crystal & symmetry & system & theory & result & expt. \\
\hline
alpha-germanium(II) selenide & Pnma & - & HSE06 & calculated band-gap energy 0.92 eV & band gap 1.16 eV (orthorhombic) \\
HgZn$_2$Si$_3$As$_6$ & Pna2$_1$ & (100) face & r²SCAN & γ$_{surf}$ 0.58 J m-2 & - \\
Cu$_2$Ta$_2$W$_2$O$_{11}$Te$_2$ & I4/mmm & - & r²SCAN & ΔH$_f$ -2.02 eV/atom & - \\
MgPt$_3$ & Pm$\bar{3}$m & - & r²SCAN+rVV10 & bulk modulus B 215 GPa & - \\
B$_3$ON$_2$F & P2$_1$/c & - & r²SCAN+rVV10 & density 2.32 g cm⁻³; crystal binding energy relative to isolated atoms 6.58 eV/atom & - \\
CsLi$_3$Ni$_{10}$Te$_2$O$_{18}$ & C2/m & - & r²SCAN+U & density 5.39 g cm⁻³; formation energy ΔE$_{cp}$ relative to the most competing phases 41 meV per atom & - \\
Pd$_5$AgSn$_2$ & Pbam & - & r²SCAN & magnetic moment per atom 0.00 Bohr magnetons per atom & - \\
Ni8RhGa & Cmmm & - & PBEsol & magnetic moment per atom 0.47 Bohr magnetons per atom & - \\
CdBeSe$_2$ & Cc & - & HSE06 & calculated lowest direct bandgap 2.85 eV & - \\
Y$_7$Te$_8$I$_5$ & P1 & - & r²SCAN+rVV10 & shear modulus 17 GPa; Young's modulus of elasticity 42 GPa & - \\
Ba$_4$Zn$_3$Al$_4$Si$_{16}$ & P$\bar{4}$3n & - & r²SCAN & shear modulus 28 GPa; Young's modulus of elasticity 73 GPa & - \\
Ba$_4$SiSb$_4$ & P4$_2$/nmc & - & HSE06 & calculated lowest direct bandgap 0.56 eV & - \\
Zr$_6$Ta$_2$C$_7$ & Fm$\bar{3}$m & - & r²SCAN & ΔH$_f$ -0.88 eV/atom & - \\
Be$_2$SnSiAs$_4$ & Pc & - & r²SCAN & ΔH$_f$ -0.24 eV/atom & - \\
LiHTeO$_4$ & Pc & - & HSE06 & calculated band-gap energy 4.43 eV & - \\
CdZnGa$_4$Se$_4$S$_4$ & P$\bar{4}$2m & - & r²SCAN & mean atomic volume 23.3 Å3/atom & - \\